Calculated properties

- V5Ga3 (I-4m2), (100) surface, 5.5 Å film: PET-OMAD-S (machine-learned potential) surface energy per unit area 2.23 J/m^2
- orthorhombic Ba2Cu3O5 (Immm), (010) face, 5.9 Å film: HISS calculated E_g 0.00 eV
- cubic TiVRhGa (F-43m), substitutional Ru on the Rh site (Ru_Rh), 1 in 8: r2SCAN meta-GGA lattice parameter along the a axis 6.130 angstrom, average nearest-neighbor distance at the 8-coordinate dopant site 2.638 angstrom, change in cell volume per atom -0.087 %
- Zr2TaSiC4 (P3m1), (11-20) surface, 5.1 Å film: HSE06 hybrid DFT calculated E_g 0.00 eV